DFT results

At the HSE06 level, a Pd_Zr center in monoclinic ZrO2 (P21/c, monoclinic) (charge +1, spin 1/2, about C1 symmetry, nucleus: Zr with 7 O at 2.05 to 2.36 Å, 2.36 Å from the atom with the most spin) (remark: hardly checked against measurements for such a metal; a lower, rearranged state exists; the isotropic part is numerically unsure by about 3 MHz; the isotropic part lacks core polarization) shows an isotropic ⁹¹Zr HFCC of 6.97 MHz.